First-principles data

We ran r2SCAN on a (010)-oriented surface of La3PAs2 in Immm (d_slab = 12.1 Å) and found that its specific surface energy is 0.64 J/m^2.
We ran LDA on a (10-10)-oriented surface of AlCu2Ba in R-3m (d_slab = 7.4 Å) (remark: doubtful: it includes the strain energy of another functional's geometry) and found that its specific surface energy is 1.35 J/m^2.
When a (010)-oriented surface of AgLa2F8 in C2/m (d_slab = 16.9 Å) is calculated with r²SCAN+SOC (remark: doubtful: it includes the strain energy of another functional's geometry), the specific surface energy is 0.46 J/m^2.
When a (010)-oriented surface of HfSc4N5 in Immm (d_slab = 6.7 Å) is calculated with PET-OMAD-S (machine-learned potential), the specific surface energy is 1.48 J/m^2.